Simulation summary

Formula  Space group  Method  Result
Mg7Sb  #225  r²SCAN  DOS(EF) (with SOC) 0.37 per eV per atom
PuRh2Au  P4/mmm  r²SCAN  DOS(EF) (with SOC) 0.82 per eV per atom
Pd14AgBi  P4/mmm  r²SCAN  DOS(EF) (with SOC) 1.16 per eV per atom
Pt5Sb2  C2/c  r²SCAN  DOS(EF) (with SOC) 0.46 per eV per atom
BaLa4Sb5  #71  r2SCAN+rVV10  DOS(EF) (with SOC) 0.41 per eV per atom
PtSnGe  #216  r²SCAN  DOS(EF) (with SOC) 0.32 per eV per atom
Co6Sn4B  #194  r²SCAN  DOS(EF) (with SOC) 0.37 per eV per atom
SrAuSi  #187  r²SCAN  DOS(EF) (with SOC) 0.52 per eV per atom
TaNb6Mo5  #65  r²SCAN  DOS(EF) (with SOC) 0.65 per eV per atom
Ba2Pd4Bi3Sb  #115  r2SCAN+rVV10  DOS(EF) (with SOC) 0.50 per eV per atom
Y2Ir2Zn  #15  r²SCAN  DOS(EF) (with SOC) 0.36 per eV per atom; SOC-corrected cohesive energy 5.29 eV per atom
Hf2ZrNiPd3As4  #6  r²SCAN  DOS(EF) (with SOC) 0.10 per eV per atom
Ba3Cu2Sn4  C2/m  r²SCAN  DOS(EF) (with SOC) 0.62 per eV per atom
Y3IrAg2  Cmmm  r²SCAN  DOS(EF) (with SOC) 0.63 per eV per atom
Pd2Pt5Cu2  C2/m  r²SCAN  DOS(EF) (with SOC) 1.10 per eV per atom
Sr3Zn2Sn4  #12  r²SCAN  DOS(EF) (with SOC) 0.24 per eV per atom
Ta2CoAs  #38  r²SCAN  DOS(EF) (with SOC) 0.53 per eV per atom
Nb2AuGa3  #194  r²SCAN  DOS(EF) (with SOC) 0.24 per eV per atom
Ti4SnP2S  #187  r²SCAN  DOS(EF) (with SOC) 0.65 per eV per atom
La21V8C12Bi7  #225  r²SCAN  DOS(EF) (with SOC) 0.30 per eV per atom
SrIrIn3  #11  r²SCAN  DOS(EF) (with SOC) 0.46 per eV per atom
Sc2NiPt  Amm2  r²SCAN  DOS(EF) (with SOC) 0.73 per eV per atom; SOC-corrected cohesive energy 5.29 eV per atom
Hf4Ta2Zn3C3  #15  r²SCAN  DOS(EF) (with SOC) 0.34 per eV per atom; SOC-corrected cohesive energy 6.14 eV per atom
LaPt2In3  #191  r²SCAN  DOS(EF) (with SOC) 0.44 per eV per atom